## RhDySr3O6 (#167)
HSE06 results
remark: 4f levels left out
calculated smallest direct band-gap energy Eg,dir: 4.14 eV

## Ru5FeNb4 (#12)
r2SCAN results
remark: metallic, and in good metals electrons carry most of the heat
B/G ratio: 2.58
longitudinal sound velocity: 5.92 km/s
shear sound velocity: 2.99 km/s
average elastic wave velocity vm: 3.36 km/s
TD: 403 K
minimum lattice thermal conductivity κ_min: 1.1 W m-1 K-1

## Y2LaCaTe4 (#10)
r²SCAN+rVV10 results
remark: metallic, and in good metals electrons carry most of the heat
B/G ratio: 2.01
longitudinal sound velocity: 4.10 km/s
shear sound velocity: 2.24 km/s
average elastic wave velocity vm: 2.50 km/s
TD: 238 K
minimum lattice thermal conductivity κ_min: 0.49 W m-1 K-1

## Ga2Ir2Co2MnHf (#115)
r2SCAN results
density of states at the Fermi level with spin-orbit coupling: 0.23 per eV per atom